DFT results

When C13H18BrNO2 (P-1) is calculated with HSE06, the calculated minimum direct band gap is 3.96 eV and the calculated band gap with SOC is 3.82 eV. When Cs2Rh3S4 (Fmmm) is calculated with HSE06, the calculated minimum direct band gap is 1.64 eV. We ran HSE06 on Fr2RbGaF6 (Fm-3m) and found that its calculated minimum direct band gap is 8.10 eV, its calculated band gap with SOC is 7.82 eV and its calculated direct band gap with SOC is 7.84 eV. We ran HSE06 on CsK5O2I2 (Cmmm) and found that its calculated minimum direct band gap is 2.05 eV, its calculated band gap with SOC is 2.05 eV and its calculated direct band gap with SOC is 2.05 eV. When La2ThPN5 (I4/mcm) is calculated with HSE06, the calculated minimum direct band gap is 2.24 eV, the calculated band gap with SOC is 2.06 eV and the calculated direct band gap with SOC is 2.18 eV. We ran HSE06 on TbAc2InO6 (P2_1/c) (remark: 4f levels left out) and found that its calculated minimum direct band gap is 5.46 eV, its calculated band gap with SOC is 5.03 eV and its calculated direct band gap with SOC is 5.39 eV. We ran HSE06 on Rb4AgAuP2 (C2/m) and found that its calculated minimum direct band gap is 1.61 eV, its calculated band gap with SOC is 1.57 eV and its calculated direct band gap with SOC is 1.57 eV. We ran HSE06 on Zr2ON2 (I4/mmm) and found that its calculated minimum direct band gap is 3.05 eV and its calculated band gap with SOC is 2.69 eV. When LaScTcO6 (C2) is calculated with r2SCAN, the calculated minimum direct band gap is 0.35 eV. When NaLiWS4 (Cmcm) is calculated with HSE06, the calculated minimum direct band gap is 2.64 eV, the calculated band gap with SOC is 2.38 eV and the calculated direct band gap with SOC is 2.63 eV. We ran HSE06 on NbV3(PO4)6 (P1) and found that its calculated minimum direct band gap is 2.08 eV. We ran HSE06 on Ag2HgICl3 (Cm) and found that its calculated minimum direct band gap is 2.22 eV, its calculated band gap with SOC is 2.04 eV and its calculated direct band gap with SOC is 2.09 eV. When LiPb2NiO6 (P1) is calculated with HSE06, the calculated minimum direct band gap is 1.37 eV and the calculated band gap with SOC is 1.39 eV. We ran r2SCAN on Sr3Ce3NpN8 (R-3m) and found that its calculated minimum direct band gap is 0.99 eV and its calculated band gap with SOC is 0.80 eV. We ran r²SCAN+rVV10 on Ba4SnSb4 (P42/nmc) and found that its calculated minimum direct band gap is 0.13 eV and its calculated band gap with SOC is 0.00 eV. When YAg3F6 (R-3c) is calculated with HSE06, the calculated minimum direct band gap is 3.63 eV and the calculated band gap with SOC is 3.43 eV. We ran r²SCAN+rVV10 on C14H28N2O8 (P-1) and found that its calculated minimum direct band gap is 5.22 eV. When C15H14BrN (Cc) is calculated with HSE06, the calculated minimum direct band gap is 3.44 eV and the calculated band gap with SOC is 3.40 eV. We ran r2SCAN on Sr3CaO4 (Cmmm) and found that its calculated minimum direct band gap is 3.81 eV. When RbAtBr4 (C2/c) is calculated with r²SCAN+rVV10, the calculated minimum direct band gap is 2.12 eV, the calculated band gap with SOC is 1.91 eV and the calculated direct band gap with SOC is 1.99 eV. We ran HSE06 on CdBeBr4 (P-42c) and found that its calculated minimum direct band gap is 4.36 eV and its calculated band gap with SOC is 4.29 eV. We ran HSE06 on MgFeGa4O8 (Cm) and found that its calculated minimum direct band gap is 1.16 eV. We ran r2SCAN on Na2IrTeO6 (R3) and found that its calculated minimum direct band gap is 0.54 eV. When Cs3PdH7 (P4/mbm) is calculated with HSE06, the calculated minimum direct band gap is 3.15 eV and the calculated band gap with SOC is 2.99 eV.